Computed values

## α-cristobalite SiO2(101) with a single-silanol surface concentration of 4.9 × 10¹⁴ cm⁻², reaction Zn-O-H* + Ti(OMe)4 → Zn-O-Ti(OMe)3* + MeOH (next cycle's ligand exchange; following O-H* + ZnMe2 → O-ZnMe* + CH4 and then O-ZnMe* + H2O → O-Zn(OH)* + CH4; the grafted Zn is bonded to one O and one OH of the surface), in-plane supercell area of 1.63 nm²
r2SCAN+rVV10 results
zero-point correction to the activation barrier (from the adsorbed state): -0.11 eV
zero-point correction to the transition-state energy (relative to the separated reactants): -0.07 eV
zero-point correction to the adsorption energy before reaction: 0.04 eV
zero-point correction to the reaction energy (from the separated reactants to the separated products): -0.01 eV

## bixbyite In2O3, substitutional Ru impurity at the In site, charge +1, spin 1, on the In site with 6 O at a mean 2.18 Å, about Ci symmetry, nucleus: In with 6 O at 2.12 to 2.22 Å, 3.83 Å from the atom with the most spin, mean of 2 alike
PBEsol on HSE06 geometries results
quadrupole coupling eQVzz/h of ¹¹⁵In: -117 MHz
net spin on the atom (in its Voronoi cell): 0.001 electrons

## TaN [P-6m2], interstitial S, most stable site, S takes a site of N and pushes that atom out, S next to 6 Ta and 4 N, host N displaced off the lattice sites, S taken from H2S with release of H2
PBEsol on rescaled r2SCAN geometries results
remark: not checked against measurements; the small cell strains the interstitial, raising its energy
solution energy (without zero-point energy): 6.83 eV
solution energy (with zero-point energy from r2SCAN): 6.78 eV

## hafnium zirconium oxide HfZrO4 [Pc], complex of a substitutional Y impurity at the Hf site and a substitutional F impurity at the O site, alloy with ordered site occupancies, energetically preferred defect structure taken separately for each charge
DFT-r2SCAN results
remark: its two charges lie on unlike sites or axes; one charge would lose its carrier to a band; not checked against measurements
transition level above valence band (0/-2): 4.54 eV
pressure coefficient of the transition level's height above the valence band (0/-2): 15 meV/GPa
pressure coefficient of the transition level's depth below the conduction band (0/-2): -2 meV/GPa

## bilayer GaSe (parallel, AbbA BccB stacking), under -2% biaxial strain, stacking listed bottom to top, anions in uppercase
rev-vdW-DF2 with spin-orbit coupling results
remark: not checked against measurements
mean electrostatic potential at the upper layer's atoms minus the lower's: -24.8 mV

## SiH2I2 on the unpassivated, Ti-terminated (111) surface of TiN, coverage 1.08 per nm², reacted: split into SiH (on Ti), H (on Ti) and 2 × I (on Ti), 1 Si-H and 2 I-Si bonds opened
rev-vdW-DF2 results
remark: the same calculation in r2SCAN+rVV10 missed its lab check
reactive adsorption energy from the gas (negative if exothermic): -8.05 eV

## CH3CH2CH2N(CH3)CH3* dissociation to CH3CHCH2N(CH3)CH3* and H* on NiSi(010) with mixed Ni/Si termination (indexed with b < a < c)
optB88-vdW//rev-vdW-DF2 results
remark: the same calculation in rev-vdW-DF2 missed its lab check
activation barrier from the adsorbed reactant: 1.04 eV
energy of the transition state relative to the gas-phase reactant: -0.30 eV

## pre-reaction complex of the gas-phase protolysis Ti(OH)2Br2 + H2O → Ti(OH)3Br + HBr, spin-zero state
ωB97X-D3(BJ) results
Ti-Br distance (bond that the reaction breaks): 2.41 Å
Ti-Br Mayer bond order (bond that the reaction breaks): 0.94
H-O distance (bond that the reaction breaks): 0.97 Å
H-O Mayer bond order (bond that the reaction breaks): 0.95
Ti-O distance (bond that the reaction forms): 2.34 Å
Ti-O Mayer bond order (bond that the reaction forms): 0.31

## reaction Hf(N(CH3)2)3(NH2)(Cp)* + H* → Hf(N(CH3)2)2(NH2)(Cp)* + HN(CH3)2* on Hf/N-terminated HfN(100)
harmonic transition-state theory on RPBE//rev-vdW-DF2 results
remark: a much lower path may exist
log10 of the forward rate constant in s⁻¹ (200 °C, per site at unit coverages): -6.4
log10 of the forward rate constant in s⁻¹ (300 °C, per site at unit coverages): -2.9
log10 of the forward rate constant in s⁻¹ (400 °C, per site at unit coverages): -0.5
log10 of the backward rate constant in s⁻¹ (300 °C, per site at unit coverages): -6.0

## aluminum substituted for silicon at the (103)[010] symmetrical tilt grain boundary in C11b-structured MoSi2, 1 solute atom per 0.99 nm²
RPBE results
remark: not checked against measurements
segregation energy from a substitutional site in bulk MoSi2 (negative if bound) (most stable site): -0.36 eV

## sphalerite-type CdTe, Na interstitial
DD-RSH-CAM + a hydrogenic model with r2SCAN's band mass results
remark: a lower state may be missing; spin-orbit coupling matters here, and is left out; this method missed its lab check
transition level above valence band (+1/0): 1.95 eV
transition level below conduction band (+1/0): 0.01 eV

## isolated Co adatom on Cu(100) with 25% Pt in the top layer
transition-state theory on r2SCAN+rVV10 results
remark: not checked against measurements; the added element's arrangement is assumed
rate per path of hopping in the easiest direction (25 °C): 34 s⁻¹
rate per path of hopping in the easiest direction (100 °C): 5600 s⁻¹
rate per path of hopping in the easiest direction (250 °C): 1.9e+06 s⁻¹
rate per path of hopping in the easiest direction (400 °C): 4.8e+07 s⁻¹